First-principles data

According to r2SCAN + SOC, SrCaZnSbAs in Cmc2<sub>1</sub> (remark: The undoped crystal's own electrons and holes change the coefficient by 10 μV/K or more up to 10¹⁸ per cm³ at 900 K, and the second set's often at heavier doping and lower temperature too. Those values hang on the gap, and on giving electrons and holes the same relaxation time. r2SCAN usually makes a gap too narrow. HSE06 gives these bands a gap of 0.83 eV) has a thermoelectric power of the undoped crystal at 300 K with density-of-states scattering of 493 uV/K, a thermoelectric power of the undoped crystal at 600 K with density-of-states scattering of 152 uV/K and a thermoelectric power of the undoped crystal at 900 K with density-of-states scattering of 48 uV/K.
At the r2SCAN+U level, LiNi<sub>2</sub>P<sub>3</sub>O<sub>10</sub> in P2<sub>1</sub>/m (for T = 600 K) shows a lattice thermal conductivity (κ<sub>l</sub>) along [100] of 2.9 W/m-K, a phonon thermal conductivity along b of 2.6 W/m-K and a lattice part of the thermal conductivity along c of 3.3 W/m-K.